Simulation summary

compound & symmetry & system & functional & remark & result \\
\hline
baddeleyite (ZrO2) & - & Al–Ca complex (Al(Zr)–Ca(Zr)), charge state -3 & r²SCAN & such values missed their lab check, which had only other elements & Zr 3d XPS binding energy shift from the pristine host (initial-state approximation, one atom 2.8 Å away from the defect center) -0.93 eV; Zr 3d XPS binding energy shift from the pristine host (initial-state approximation, one atom 3.0 Å away from the defect center) -0.55 eV \\
HfZrO4 & Pc & Ta on Hf's site next to a vacancy of O, polar orthorhombic phase, Hf and Zr in alternate (001) planes, charge -1, on the O site with 2 Hf at 2.12 to 2.24 Å and 2 Zr at 2.15 to 2.26 Å & r²SCAN & such values missed their lab check, which had only other elements & Zr 3d XPS binding energy shift from the pristine host (initial-state approximation, one atom 2.4 Å away from the defect center) -0.97 eV; Hf 4f XPS binding energy shift from the pristine host (initial-state approximation, one atom 2.5 Å away from the defect center) -0.34 eV; Zr 3d XPS binding energy shift from the pristine host (initial-state approximation, one atom 2.6 Å away from the defect center) -0.73 eV \\